Simulation summary

crystal	space group	functional	rigidity modulus [GPa]	Young's modulus of elasticity [GPa]
Ag2MgSiS4	Pmn21	r2SCAN meta-GGA	17	47
cubic Ta7Fe17Al8	Fm-3m, no. 225	r2SCAN meta-GGA	151	373
orthorhombic ordered CaSn0.5Ge0.5Te2	Cmmm, no. 65	r2SCAN+rVV10	28	71
tetragonal Sc2Ta2C3N	I4/mmm, no. 139	r2SCAN meta-GGA	211	502
trigonal Hf4Al4C7	P-3m1, no. 164	r2SCAN meta-GGA	158	379
trigonal ScTa2S6	P-31m, no. 162	r2SCAN+rVV10	30	73
tetragonal ThRh2Zn	P4/mmm, no. 123	DFT (PBEsol)	40	110
monoclinic Rb2Mg3Te4	Pm, no. 6	r2SCAN+rVV10	8	20
hexagonal Zr4InC3	P63/mmc, no. 194	DFT (PBEsol)	114	278
trigonal ordered Rb1.5K0.5BaCu	P-3m1, no. 164	r2SCAN meta-GGA	2	6
orthorhombic Ti2MoB	Cmcm, no. 63	r2SCAN meta-GGA	58	157
rhombohedral Mg2HfN2	R-3m, no. 166	r2SCAN+rVV10	82	202